First-principles data

We ran the Boltzmann equation for a metal (on r2SCAN's electron-phonon coupling, with PBEsol's spin-orbit correction) on LuHfN2 (P4/mmm) (spin-orbit: if heavy) and found that its phonon-limited resistivity at 300 K is 13.73 μΩ cm, its phonon-limited resistivity at 300 K along the best direction in r2SCAN, with any correction for spin-orbit coupling is 12.48 μΩ cm, its ratio of the highest to the lowest resistivity by direction in r2SCAN, with any correction for spin-orbit coupling is 1.16, its mean free path of electrons at 300 K in r2SCAN, with any correction for spin-orbit coupling is 8.8 nm, its Drude lifetime of the electrons at 300 K in r2SCAN, with any correction for spin-orbit coupling is 7.9 fs and its resistivity at 300 K of a square wire 8 nm wide in r2SCAN, with any correction for spin-orbit coupling is 22.3 μΩ cm. We ran HSE06 on Na3Li3Lu4O9 (R3m) and found that its net magnetic moment is 0.00 μB/atom. When KBaHfWO6 (F-43m) is calculated with r2SCAN+rVV10, the volume is 13.3 Å³/atom. We ran r2SCAN+rVV10 on LiMgIn3P4 (I222) and found that its density is 4.00 g/cm³, its energy above competing phases is 49 meV/atom and its cohesive energy is 3.32 eV/atom.